DFT results

When Pt2TlS3 (P-3m1) is calculated with DFT-HSE06, the calculated widest gap near the Fermi level is 1.980 eV and the calculated gap between filled and empty levels is 1.980 eV.
When tetragonal O3W (P4/ncc, no. 130) is calculated with DFT-PBEsol, the calculated widest gap near the Fermi level is 1.036 eV and the calculated gap between filled and empty levels is 1.036 eV. When O3W (monoclinic, P21/c) is measured, the band gap is 2.8 eV.
When an Al dopant on a Ga site (next to 2 As and 2 P) in ordered GaP0.75As0.25 (P-4m2, no. 115) (substituted fraction x = 1/16) is calculated with HSE06@PBE, the calculated widest gap near the Fermi level is 2.012 eV and the calculated gap between filled and empty levels is 2.012 eV. Measurements on GaP0.75As0.25 (alloy, F-43m) find a band gap of 2.12 eV (300 K, indirect, single-crystal epitaxial film, optical measurement).
When ordered Ge0.3Si0.7 (P1, no. 1) is calculated with DFT-r2SCAN, the calculated widest gap near the Fermi level is 0.746 eV and the calculated gap between filled and empty levels is 0.746 eV. Measurements on Ge0.3Si0.7 (alloy, amorphous) find an optical gap of 1.5 eV (film, hydrogenated (a-SiGe:H), Tauc plot).